| Compound | Space group | System | Method | Remark | ⁹¹Zr anisotropic hyperfine coupling constant b (A∥ = a + 2b) [MHz] |
|---|---|---|---|---|---|
| monoclinic zirconia | #14 | Al substituting for Zr paired with an O vacancy defect, charge +2, spin 1/2, on the O site with 3 Zr at a mean 2.09 Å, about C1 symmetry, nucleus: Zr with 6 O at 2.02 to 2.22 Å, 2.15 Å from the atom with the most spin | DD-PBE0 on HSE06 geometries | the isotropic part lacks core polarization | 0.49 |
| HfZrO4 | Pc | F on O's site next to Y on Zr's site, polar orthorhombic phase, Hf and Zr in alternate (001) planes, charge +1, spin 1/2, on the O site with 1 Hf and 2 Zr at a mean 2.11 Å, about C1 symmetry, nucleus: Zr with 7 O at 1.99 to 2.27 Å, 3.11 Å from the atom with the most spin | DD-PBE0 on HSE06 geometries | a lower, rearranged state exists; the isotropic part lacks core polarization | -0.32 |